According to DFT (PBEsol), intermetallic Ag4Sn in No. 12 (+1.2% biaxial strain in the (100) plane) has a volume of 18 Å³ per atom.